First-principles data

r2SCAN+rVV10 gives BiTaSe4 [Cmmm] (remark: doubtful: it includes the strain energy of another functional's geometry) a formation energy of -0.43 eV/atom.

PBEsol gives RbNi4In6 [P-6m2] a formation energy of -0.06 eV/atom.